| Crystal | Symmetry | Theory | Result |
|---|---|---|---|
| tetragonal Pt₇GaGe₂Bi₂ | I4/mmm, no. 139 | DFT (r2SCAN) | bulk resistivity times mean free path along the axis where the product is largest 30.1 ×10⁻¹⁶ Ω m² |
| tetragonal Mn₃Pt₁₂Sn | P4/mmm, no. 123 | DFT (r2SCAN) | bulk resistivity times mean free path along the axis where the product is largest 18.7 ×10⁻¹⁶ Ω m²; degree of spin polarization of the current 6 % |
| MgPd5S | P4/mmm | DFT (r2SCAN) | bulk resistivity times mean free path along the axis where the product is largest 22.8 ×10⁻¹⁶ Ω m² |
| monoclinic Mg₃NiGa₃ | C2/m, no. 12 | DFT (r2SCAN) | bulk resistivity times mean free path along the axis where the product is largest 19.6 ×10⁻¹⁶ Ω m² |
| BaAu5 | R32 | DFT (r2SCAN) | bulk resistivity times mean free path along the axis where the product is largest 26.2 ×10⁻¹⁶ Ω m² |
| monoclinic Cr₃Te₄ | - | r2SCAN+rVV10 | bulk resistivity times mean free path along the axis where the product is largest 63.6 ×10⁻¹⁶ Ω m²; degree of spin polarization of the current 99 % |
| tetragonal La₂RuIrB₂N₂ | P-4m2, no. 115 | DFT (r2SCAN) | bulk resistivity times mean free path along the axis where the product is largest 62.1 ×10⁻¹⁶ Ω m² |
| Au3GeBi2 | Imm2 | DFT (r2SCAN) | bulk resistivity times mean free path along the axis where the product is largest 18.2 ×10⁻¹⁶ Ω m² |
| orthorhombic BaSrAg₁₀ | Pmmm, no. 47 | DFT (r2SCAN) | bulk resistivity times mean free path along the axis where the product is largest 20.5 ×10⁻¹⁶ Ω m² |
| tetragonal Ta₅Ga₂Si | I4/mcm, no. 140 | DFT (r2SCAN) | bulk resistivity times mean free path along the axis where the product is largest 21.9 ×10⁻¹⁶ Ω m² |
| rhombohedral Sc₄Au₃Sn | R-3m, no. 166 | DFT (r2SCAN) | bulk resistivity times mean free path along the axis where the product is largest 20.6 ×10⁻¹⁶ Ω m² |
| Ca3Ir2As3 | Cmcm | DFT (r2SCAN) | bulk resistivity times mean free path along the axis where the product is largest 48.7 ×10⁻¹⁶ Ω m² |
| Pt2VGa | P4/mmm | DFT (r2SCAN) | bulk resistivity times mean free path along the axis where the product is largest 31.9 ×10⁻¹⁶ Ω m² |
| tetragonal HfCr₂Al₄ | I4/mmm, no. 139 | DFT (r2SCAN) | bulk resistivity times mean free path along the axis where the product is largest 97.5 ×10⁻¹⁶ Ω m² |
| tetragonal Hf₃Pd₄In | P4/mmm, no. 123 | DFT (r2SCAN) | bulk resistivity times mean free path along the axis where the product is largest 14.3 ×10⁻¹⁶ Ω m² |
| orthorhombic NbPS | Immm, no. 71 | DFT (r2SCAN) | bulk resistivity times mean free path along the axis where the product is largest 49.1 ×10⁻¹⁶ Ω m² |
| orthorhombic Cu₂AuIn | Pmmn, no. 59 | DFT (r2SCAN) | bulk resistivity times mean free path along the axis where the product is largest 9.89 ×10⁻¹⁶ Ω m² |
| hexagonal CaPdAl | P-62m, no. 189 | DFT (r2SCAN) | bulk resistivity times mean free path along the axis where the product is largest 20.6 ×10⁻¹⁶ Ω m² |
| La3Y2NpN6 | C2/m | DFT (r2SCAN) | bulk resistivity times mean free path along the axis where the product is largest 38.7 ×10⁻¹⁶ Ω m² |
| Co2ZrSn | P63/mmc | DFT (r2SCAN) | bulk resistivity times mean free path along the axis where the product is largest 54.5 ×10⁻¹⁶ Ω m² |
| MgScZrS4 | Imma | DFT (r2SCAN) | bulk resistivity times mean free path along the axis where the product is largest 41.5 ×10⁻¹⁶ Ω m² |
| tetragonal Ta₃V₂Ru | P4/mmm, no. 123 | DFT (r2SCAN) | bulk resistivity times mean free path along the axis where the product is largest 16.5 ×10⁻¹⁶ Ω m² |
| trigonal Sr₃LaAl₈ | P3m1, no. 156 | DFT (r2SCAN) | bulk resistivity times mean free path along the axis where the product is largest 20.3 ×10⁻¹⁶ Ω m² |
| LuPbH | P-6m2 | DFT (r2SCAN) | bulk resistivity times mean free path along the axis where the product is largest 76.5 ×10⁻¹⁶ Ω m² |